Computed values

HSE gives an In vacancy near the amorphous-Al$_{2}$O$_{3}$/bixbyite-In$_{2}$O$_{3}$(001) interface (depth into In$_{2}$O$_{3}$ (bixbyite) from interface 1: 3.7 Å) (remark: one site in one model; this method missed its lab check) a transition level above valence band of bixbyite In2O3 (+1/0) of 0.85 eV, a transition level above valence band of bixbyite In2O3 (0/-2) of 1.86 eV and a transition level above valence band of bixbyite In2O3 (0/-3) of 1.82 eV.